Computed values

crystal; symmetry; functional; remark; formation energy from the elements [eV per atom]
intermetallic Sr₂ZnGa₃; Pmm2, orthorhombic; DFT-PBEsol; doubtful: it relaxed to a cell whose proportions differ from the given one's by over 8%; -0.43
lanthanum lutetium bismuth oxide LaLu₅Bi₂O₆; Cm, monoclinic; DFT-PBEsol; -; -2.76
silver cadmium chloride AgCdCl₃; C2/m, monoclinic; DFT-r2SCAN; -; -1.06
RbCdIrBr4Cl2; C2; TM; -; -1.02